When LaSeO3Cl (P2_1/m) is calculated with PBEsol, the direction-averaged optical dielectric constant is 3.107 and the directionally averaged long-wavelength refractive index is 1.763.
We ran r2SCAN on NaKAuP (Ama2) (remark: doubtful) and found that its direction-averaged optical dielectric constant is 7.418 and its directionally averaged long-wavelength refractive index is 2.724.